{"formula": "LuMnNO", "sg": "P4/mmm", "xc": "vdW-DF2", "remark": "not the ground state", "net magnetic moment μ [μB per atom]": 1.16}